First-principles data

crystal	space group	case	method	remark	result
AlCl₃ adsorbed on the clean β-Ga₂O₃(010) surface	-	molecularly adsorbed at 0.73 per nm²	ωB97M-V//r²SCAN+rVV10	not checked against measurements; the surface is metastable, as it has a lower form; at best metastable, as a reacted form is lower in r2SCAN+rVV10	E_ads (vs. ½ Al₂Cl₆) -3.01 eV
amorphous SiO₂ with 4.1 OH/nm²	-	reaction O-H* + Hf(MeCp)2Me(OMe) → O-Hf(MeCp)2Me* + MeOH (Hf(MeCp)2Me(OMe) = methoxo(methyl)bis(methylcyclopentadienyl)hafnium) at a full inhibitor layer of bis(dimethylamino)dimethylsilane (bound by SiMe2(NMe2)2 + H* → SiC4H12N* + C2H7N; 2.1 per nm²), less one molecule per cell,, A = 1.45 nm² per cell	r²SCAN+rVV10	one patch of a glass that a learned potential made; the reference layer relaxed to a lower form; the slab has a lower form	net Bader charge of the reacting H atom at the TS 0.65 e; net Bader charge of the reacting Hf atom at the TS 2.27 e
c-elemental silicon	-	Fe-Al pair (Feᵢ–Al_Si), charge 0, spin 3/2, about Cs symmetry, nucleus: Si with 4 Si at 2.35 to 2.39 Å and 1 Fe at 2.80 Å, 2.8 Å from the atom with the most spin	DD-PBE0 on HSE06 geometries	-	local spin population from Voronoi analysis -0.012 electrons
rutile TiO₂ with 2 Ga_Ti and 2 Li_i per 8-f.u. cell	-	lowest-energy ordering found, stress-free lattice, symmetry C2, ideal rutile axes chosen so that a ≤ b, single domain, mechanically clamped response at 0 K	r²SCAN+rVV10 with PBEsol's Born charges and ε∞	this method missed its lab check; functionals give different forms of the rutile cell; undoped rutile TiO2 comes out much too soft	minimum eigenvalue of the total (electronic + ionic) dielectric tensor 13.1; median eigenvalue of the static permittivity tensor ε_s 37.4; static dielectric constant ε_s (largest principal component) 51.2
amorphous In-Ga-Zn oxide (In:Ga:Zn = 1:1:2)	-	Zn atom (bonded to 4 O at 1.90 to 2.07 Å), defect-free, quenched sample 6	r2SCAN meta-GGA	such values missed their lab check; a learned potential made the glass	electric quadrupole interaction constant C_Q(⁶⁷Zn) 19.5 MHz; quadrupolar asymmetry parameter η_Q 0.24
BCl3 adsorbed on fluorinated monoclinic HfO2(001), with 7.6 bridging F per nm²	-	coverage 0.95 per nm², intact	r²SCAN+rVV10	partly dissociated, with a bond stretched by over 18%; one of several forms of this termination; the surface is metastable, as it has a lower form	net Bader charge of the adsorbate 0.11 e; vacuum level shift ΔE_vac due to adsorption 0.86 eV
low-density a-InGaZnO₄ (ρ = 5.24 g/cm³)	-	O atom (bonded to 1 Ga and 2 Zn; to 1 In, 1 Ga and 1 Zn without the defect; 3.25 Å from the defect) at interstitial H (charge +1; as a hydroxyl; nearest metals Zn at 2.6 Å, Zn at 2.6 Å, In at 2.8 Å, In at 2.9 Å and Ga at 3.2 Å)	LAK on r²SCAN geometries	such values missed their lab check; a learned potential made the glass	oxygen-17 quadrupolar coupling C_Q 4.71 MHz
gaseous InMe2(NHtBu)⁺	-	doublet, cation of: (tert-butylamido)dimethylindium	ωB97X-D3(BJ)	-	stockholder (Hirshfeld) charge on In 0.72 e; Hirshfeld partial charge on each Me ligand -0.06 e; Hirshfeld charge on the tert-butylamido ligand 0.41 e; Hirshfeld ρ_s(In) 0.02; Hirshfeld spin population ρ_spin of each coordinated methyl group 0.01; Hirshfeld spin population on the tert-butylamido ligand 0.96
Ti(HN(CH3)2)(N(CH3)2)(NH2) adsorbed on N/Ti-terminated TiN(100)	-	-	optB88-vdW//rev-vdW-DF2	the same calculation in rev-vdW-DF2 missed its lab check	formation energy w.r.t. Ti(s) + CH₄(g) + NH₃(g) + H₂(g) 0.45 eV
o-ZrO₂ (Pca2₁, polar)	-	(011)-oriented film, ε = +1% (biaxial), monodomain, x1 along the long cell axis, x3 along P referenced to fluorite	r²SCAN+rVV10	not checked against measurements	piezoelectric charge constant d33,f of a clamped film, perpendicular to the film plane -2.71 pm/V
Aurivillius-phase SBT	Cmc2₁, No. 36	Sb-for-Sr substitution, Δμ_i = 0 for all elements, relative to the elemental phases	HSE06 hybrid DFT	not checked against measurements	formation energy (E_F = E_g/2) 4.67 eV; equilibrium charge state for a mid-gap Fermi level 1 e; defect formation energy of the +3 charge state for E_F at the valence band edge 0.07 eV; defect formation energy of the +1 charge state for E_F at the valence band edge 2.78 eV
clean (111) surface of bixbyite Y₂O₃	-	reaction YCl3* + pyridine(g) → YCl3(py)* (py = pyridine) at a top Y atom (originally bonded to 5 O), surface area of 1.94 nm² per cell	RPBE//r²SCAN+rVV10	not checked against measurements; a state may be metastable	reaction energy of the ligand's uptake 0.41 eV
gas-phase electron-impact ion-pair formation In(O)H + e⁻ → InO⁺ (weakly bound complex) + H⁻ + e⁻	-	-	B2GP-PLYP-D3(BJ)//ωB97X-D3(BJ)	not checked against measurements	thermochemical threshold E_th(0 K) 10.82 eV
step c-[CH(O)CH₂CH₂CHCHCH](ad) → chd(ad) + O(ad) on the (110) facet of W	-	chd: 1,3-cyclohexadiene	r²SCAN+rVV10//rev-vdW-DF2	not checked against measurements	reaction energy relative to isolated adsorbed species, without coadsorbate interactions -1.56 eV
HfZrO4	Pc	C on O's site, polar orthorhombic phase, Hf and Zr in alternate (001) planes, charge +1, spin 1/2, on the O site with 2 Hf and 2 Zr at a mean 2.19 Å, about C1 symmetry, nucleus: O with 2 Hf at 2.13 to 2.23 Å and 2 Zr at 2.15 to 2.24 Å, 2.79 Å from the atom with the most spin	HSE06 hybrid DFT	this charge is never the stable one	smallest-magnitude principal value of the ¹⁷O hyperfine tensor -5.17 MHz; oxygen-17 hyperfine interaction tensor eigenvalue with the middle absolute value -5.25 MHz; ¹⁷O HFC principal value A_ii (greatest in magnitude) -13.9 MHz; core-polarisation term of the isotropic ¹⁷O HFCC 2.06 MHz
2-atom Pd cluster on a single sheet of h-BN	-	lowest-energy structure found, unreacted with the surface	rev-vdW-DF2	the same calculation in r2SCAN+rVV10 missed its lab check	island binding energy per atom with respect to well-separated adatoms (> 0 if bound) 0.24 eV; adatom detachment energy (one atom, final state an isolated adatom) 0.48 eV; E/atom above the bulk metal 2.66 eV; binding energy per atom relative to free atoms (positive = bound) 1.37 eV
gas-phase reaction SiH3(NEtMe) → SiH2 + HNEtMe	-	-	ωB97M-V//PBE0-D3(BJ)	not checked against measurements	ΔH‡_298K for a single step 274.0 kJ mol⁻¹; single-step barrier height in Gibbs free energy at 298 K and 1 bar 276 kJ mol⁻¹; single-step barrier height in Gibbs free energy at 500 K and 1 bar 276 kJ mol⁻¹; single-step barrier height in Gibbs free energy at 700 K and 1 bar 277 kJ mol⁻¹
one Ti atom on substrate-free monolayer 1H-WSe₂ with an isolated O_Se point defect in the top Se sublayer	-	-	r²SCAN+rVV10	not checked against measurements; a trap on the path costs more to leave; from below, a trap on the path costs more to leave; assumes that the spin changes freely	crossing barrier from the upper face to the lower face, with the landed adatom as initial state 2.15 eV; E_b(bottom→top) through the sheet, referenced to the landing site 0.93 eV
hafnon (hafnium orthosilicate)	-	P-for-Si substitution, total spin moment of 1 μB in the -4 charge state and 0 μB in the -5 charge state	HISS	it has rearranged away from the named sites; one charge is never the lowest (negative U); an unsure charge correction	configuration-coordinate difference ΔQ between the q = -4 and q = -5 equilibrium geometries 6.18 amu^½ Å; ΔR_max between charge states -4 and -5 0.72 Å
bare Cu(111) versus methylated amorphous SiO2 (a model of SiOCH), with 2.8 Si-CH3 and 1.4 OH per nm²	-	initial uptake of bis(cyclopentadienyl)ruthenium after the inhibitor butylphosphonic acid (100 Pa; a full layer wherever it stays), precursor at 10 Pa	transition-state theory on rev-vdW-DF2//r²SCAN+rVV10 (no better than guessing on published processes)	this method missed its lab check on sticking probabilities; first steps on ideal surfaces, not a film's selectivity; one patch of a glass that a learned potential made; the slab may have a lower form; this approach missed its lab check on selectivity; uptake on Cu(111) is rough	base-10 logarithm of the uptake rate on Cu(111) relative to SiOCH at 150 °C -22.8; base-10 logarithm of the uptake rate on Cu(111) relative to SiOCH at 250 °C -18.4; base-10 logarithm of the uptake rate on Cu(111) relative to SiOCH at 350 °C -15.3
the gas-phase dissociative electron attachment e⁻ + BHMe → BH + CH3⁻	-	-	CCSD(T)//ωB97X-D3(BJ)	not checked against measurements	thermochemical threshold E_th(0 K) 3.37 eV
electron-induced heterolytic cleavage of gas-phase S(OH) into the S cation and the OH anion	-	-	B2GP-PLYP-D3(BJ)//ωB97X-D3(BJ)	not checked against measurements	thermochemical threshold E_th(0 K) 11.71 eV
gas-phase reaction AsH2(OEt) → AsH3 + MeCHO	-	-	transition-state theory on ωB97M(2)//PBE0-D3(BJ)	not checked against measurements	log10 of the HPL rate constant k∞ in s⁻¹ at 200 °C -18.8; log10 of the HPL rate constant k∞ in s⁻¹ at 300 °C -13.1; log10 of the HPL rate constant k∞ in s⁻¹ at 400 °C -9.2
isolated N⁰–Br⁰ atom pair	-	lowest state found, classical two-body scattering using the repulsive portion of V(R), COM collision energy	scalar-relativistic r²SCAN	not checked against measurements	transport cross section at 100 eV 2.52 Å²; transport cross section at 300 eV 1.47 Å²; transport cross section at 1000 eV 0.669 Å²; transport cross section at 3000 eV 0.292 Å²